Within r2SCAN, AgCa in Cmcm is found to have a net spin moment of 0.00 μB per atom.
Within r2SCAN, AsNa2Rb in Fm-3m is found to have a net spin moment of 0.00 μB per atom.